{"formula": "Fe3Rh", "sg": "P4/mmm", "xc": "r2SCAN meta-GGA", "mean Bader charge (Fe) [e]": 0.23, "mean Bader charge (Rh) [e]": -0.70}